Calculated properties

crystal  space group  case  functional  remark  electron affinity (EA) [eV]
CsZnI3  C2/m  (110) surface, 8.2 Å film  HSEsol  -  2.28
rhombohedral ZrS₂  R3̄m  sheet, 1 ML  N12  -  5.08
Ga₆Se₅S  -  sheet  DFT-r2SCAN  doubtful  3.62
monoclinic AuI  C2/m  sheet, 4L  HSE06+D3(BJ)  -  3.19
Ca2MnBr6  -  neutral Ca vacancy in a sheet, 27-atom cell  DFT-r2SCAN  -  6.57
tetragonal CsCl₂(110) slab  I4/mmm  film 10.0 angstroms in thickness  HSE12s  -  2.70
orthorhombic Ga₅N₂P₃(100) slab  Imm2  film 3.6 angstroms in thickness  DFT (LDA)  -  3.80
tetragonal MgCd₄S₅(100) slab  I4̄m2  film 6.2 angstroms in thickness  DFT-PBEsol  -  4.00